C_O with added H near the a-SiO2/a-InGaZnO4 interface, depth in a-InGaZnO4 = 1.7 Å, relative to interface 1 by hybrid DFT (HSE06) (remark: one site in one model) => total spin magnetization in charge state +2 1 Bohr magnetons, Hirshfeld spin population of the most spin-polarized atom, C, charge state +2 0.52 Bohr magnetons
near-interface V_Si in the HfO2/SiO2/Si(110) gate stack, Si side of interface 1 (upper Si(110) face adjoining SiO2), depth 2.8 Å, site with 4 Si neighbors by hybrid DFT (HSE06) (remark: one site in one model) => total spin magnetization in charge state +2 0.00 Bohr magnetons, shortest distance between Si atoms on opposite sides of the vacancy, charge state +2 2.43 Å
interstitial O near the interface of SiO2 on 4H-SiC(11-20), 7.4 Å into the 4H-SiC from interface 2, bonded to 1 C + 2 Si at charge +2, bonded to 4 Si at charge -2 by hybrid DFT (HSE06) (remark: one site in one model) => total spin magnetization in charge state 0 0.00 Bohr magnetons, minimum bond length at the O atom (O–C bond), charge state 0 1.395 Å, Q(O) from IAO analysis, charge state 0 -0.65 e
O vacancy with added H near the interface of SiO2 on the (001) surface of Si (model 3), 0.3 Å deep in Si, measured from interface 1 by hybrid DFT (HSE06) (remark: one site in one model) => total spin magnetization in charge state -1 0.00 Bohr magnetons, minimum bond length at the H atom (H–Si bond), charge state -1 1.488 Å, Q(H) from IAO analysis, charge state -1 -0.07 e
H_i near the interface of In0.5Ga0.5As grown pseudomorphically on InP(001), 3.1 Å from interface 1 on the In0.5Ga0.5As side, binds 1 As when charged +1 and 1 Ga when charged -1 by hybrid DFT (HSE06) (remark: one site in one model; its depth differs with its charge) => total spin magnetization in charge state -1 0.00 Bohr magnetons, minimum bond length at the H atom (H–Ga bond), charge state -1 1.641 Å, Q(H) from IAO analysis, charge state -1 -0.19 e
near-interface N vacancy complexed with 2 H atoms for Si3N4 on the polar faces of GaN, 1.5 Å deep in a-Si3N4 on Ga-face GaN (0001), interface 1 by hybrid DFT (HSE06) (remark: one site in one model; the passivant doesn't stay bonded at the defect; the defect moves or rebonds away from this site) => total spin magnetization in charge state +3 0.00 Bohr magnetons
substitutional Si on an Hf site near the amorphous HfO2/amorphous In3GaZn2O8 interface, 2.5 Å from interface 1 in a-HfO2, coordinated by 8 O by hybrid DFT (HSE06) (remark: one site in one model) => total spin magnetization in charge state +1 1 Bohr magnetons, minimum bond length at the Si atom (Si–O bond), charge state +1 1.622 Å, Q(Si) from IAO analysis, charge state +1 1.66 e, Hirshfeld spin population of the most spin-polarized atom, O, charge state +1 0.56 Bohr magnetons
(V_N + H) near the interface of GaN(0001) with overlying Al2SiO5, 0.8 Å from the Al2SiO5/N-face GaN(000-1) interface (interface 2), on the GaN side by hybrid DFT (HSE06) (remark: one site in one model; the passivant doesn't stay bonded at the defect; its depth differs with its charge) => total spin magnetization in charge state +2 0.00 Bohr magnetons, minimum bond length at the H atom (H–O bond), charge state +2 1.008 Å, Q(H) from IAO analysis, charge state +2 0.40 e
oxygen vacancy with 2 incorporated hydrogen atoms near the interface of monoclinic HfO2(001) on amorphous SiO2, interface 1, 0.7 Å deep in the monoclinic HfO2 by hybrid DFT (HSE06) (remark: one site in one model; the passivant doesn't stay bonded at the defect; its depth differs with its charge) => total spin magnetization in charge state +4 0.00 Bohr magnetons